First-principles data

Task: estimate the r2SCAN on HSE06 geometries result for the complex formed by scandium incorporated on the hafnium sublattice and tantalum incorporated on the hafnium sublattice in ferroelectric orthorhombic hafnia (charge +1, spin 1/2, about C1 symmetry, nucleus: Hf with 7 O at 2.03 to 2.26 Å, 2.24 Å from the atom with the most spin) (remark: the electron may be partly the host's own; the isotropic part lacks core polarization).
Answer: isotropic ¹⁷⁷Hf hyperfine coupling a -14.2 MHz and axial ¹⁷⁷Hf hyperfine coupling b (A∥ = a + 2b) 0.23 MHz